Task: estimate the r2SCAN+rVV10 result for the reaction AlMe2* → AlMe* + Me* (further dissociation; following AlMe3 → AlMe2* + Me*; the grafted Al is bonded to two O of the surface) on anatase-TiO2 (101) surface without adsorbates (slab model with a 1.16 nm² lateral cell).
Answer: r(C-Ti), bond formed, in the product geometry 2.08 Å